ωB97M-V//ωB97X-D3(BJ) predicts that gaseous AlCl(NiPr2) (name: chloro(diisopropylamido)aluminium) has an Al 3s character of the vertically ionized orbital of 42 %, an Al 3p character of the vertically ionized orbital of 30 %, a Cl 3p character of the vertically ionized orbital of 12 %, a N 2p character of the vertically ionized orbital of 5 %, a proportion of the orbital vacated on vertical ionisation lying outside the occupied shells of the free atoms of 6 % and an rms radius of the orbital vacated by ionization without geometry relaxation of 1.8 Å. ωB97M-V//ωB97X-D3(BJ) predicts that gaseous Al(Me-amd) (name: (N,N'-dimethylacetamidinato)aluminium) has an Al 3s character of the vertically ionized orbital of 51 %, an Al 3p character of the vertically ionized orbital of 24 %, a N 2p character of the vertically ionized orbital of 14 % and an rms radius of the orbital vacated by ionization without geometry relaxation of 1.9 Å.